We ran DFT (PBEsol) on mercury(II) sulfate (HgSO₄) (No. 31) and found that its calculated minimum direct band gap is 1.88 eV.